Simulation summary

HSEsol run on Y2CoZn [P4/mmm], (110) surface, 7.2 Å film (remark: doubtful) finished: D(E) averaged from about 0.2 eV below to about 0.2 eV above EF = 0.639 states/eV per atom
HSE06 run on C2GaInV4(11-20) slab [#187], 7.4 Å thick film finished: D(E) averaged from about 0.2 eV below to about 0.2 eV above EF = 0.415 states/eV per atom
optB86b-vdW run on TaZn3(0001) slab [#194], 15.5 Å thick film finished: D(E) averaged from about 0.2 eV below to about 0.2 eV above EF = 0.587 states/eV per atom
MS-PBEl run on AgAuCaSr, film with its surfaces parallel to the (110) planes, thickness t ≈ 8 Å finished: D(E) averaged from about 0.2 eV below to about 0.2 eV above EF = 0.651 states/eV per atom
PBEsol run on AlCaSiZn2, film with its surfaces parallel to the (100) planes, film thickness ca. 12 Å, Miller indices {100} in the underlying tetragonal lattice, Ba substitution at the outermost Ca positions (remark: doubtful) finished: D(E) averaged from about 0.2 eV below to about 0.2 eV above EF = 0.359 states/eV per atom
r2SCAN run on Ba4InO, (001) film, about 9 Å thick (on the ordered crystal's own axes) finished: D(E) averaged from about 0.2 eV below to about 0.2 eV above EF = 1.053 states/eV per atom
r2SCAN run on Ag3Ni3Sn2(11-20) slab [#166], 6.5 Å thick film (remark: doubtful) finished: D(E) averaged from about 0.2 eV below to about 0.2 eV above EF = 0.482 states/eV per atom
rev-vdW-DF2 run on Ge3LaPt(100) slab [#10], 8.5 Å thick film finished: D(E) averaged from about 0.2 eV below to about 0.2 eV above EF = 0.489 states/eV per atom
HISS run on In3Ni2(11-20) slab [#164], 4.4 Å thick film (remark: doubtful) finished: D(E) averaged from about 0.2 eV below to about 0.2 eV above EF = 0.351 states/eV per atom
BLYP run on AuCuPd3 [#15] finished: D(E) averaged from about 0.2 eV below to about 0.2 eV above EF = 0.992 states/eV per atom
BEEF-vdW run on As2LaPt2Sr [#164] finished: D(E) averaged from about 0.2 eV below to about 0.2 eV above EF = 0.263 states/eV per atom
PBEsol run on SrCaPtAl [R3m], (11-20) surface, 8.6 Å film (remark: doubtful) finished: D(E) averaged from about 0.2 eV below to about 0.2 eV above EF = 0.745 states/eV per atom